r2SCAN gives SrO2 (P63/mmc) a calculated electronic band gap of 2.7 eV.
r2SCAN predicts that Fe3Co4Ga (Im-3m) has a calculated electronic band gap of 0.0 eV.
r2SCAN gives Al7C (P2_1/c) a calculated electronic band gap of 0.0 eV.
r2SCAN gives Cu2TiO4 (P2_1/c) a calculated electronic band gap of 1.1 eV.
HSE06 gives Cs4Ag2WSiS8 (C2) a calculated electronic band gap of 2.1 eV.
r2SCAN+rVV10 gives In2Ge3Sb2 (P3) a calculated electronic band gap of 0.0 eV.
r2SCAN+rVV10 gives Y2C3Sb (C2/m) (no spin) a calculated electronic band gap of 0.0 eV.
r2SCAN predicts that FeB2 (P2_1/m) has a calculated electronic band gap of 0.0 eV.
r2SCAN+rVV10 predicts that Zn2Sc2S5 (C2/m) has a calculated electronic band gap of 1.2 eV.
r2SCAN gives NiTh4N4 (P4/nmm) a calculated electronic band gap of 0.0 eV.
r2SCAN predicts that MnCoAl2 (R-3m) has a calculated electronic band gap of 0.0 eV.
r2SCAN predicts that Ti6MnSb (Pm-3) has a calculated electronic band gap of 0.0 eV.
r2SCAN gives CsNa2LaBi2 (Pmmn) a calculated electronic band gap of 1.2 eV.
r2SCAN predicts that YGaO2 (P-3m1) has a calculated electronic band gap of 0.0 eV.
r2SCAN predicts that BaHfTe2 (Pm) has a calculated electronic band gap of 0.0 eV.
r2SCAN+rVV10 predicts that PmP2O6Br (P-1) (remark: 4f levels left out) has a calculated electronic band gap of 5.2 eV.
r2SCAN predicts that CsFeO2 (P2_1) has a calculated electronic band gap of 2.3 eV.
HSE06 gives Li2CaC4 (Pnma) a calculated electronic band gap of 4.2 eV.
r2SCAN+U predicts that TiNb2O5 (P-1) has a calculated electronic band gap of 0.5 eV.
r2SCAN gives MgCu2-type PuFe2 a calculated electronic band gap of 0.0 eV.
HSE06 predicts that NaRuAlH6 (F-43m) has a calculated electronic band gap of 1.9 eV.
HSE06 gives MgF2 (Pbcn) a calculated electronic band gap of 9.7 eV. Experiment gives MgF2 (P42/mnm) a band gap of 12.2 eV.
r2SCAN predicts that W7Ge3 (P4/nmm) has a calculated electronic band gap of 0.0 eV.
r2SCAN gives Zr5B4 (Pmmm) a calculated electronic band gap of 0.0 eV.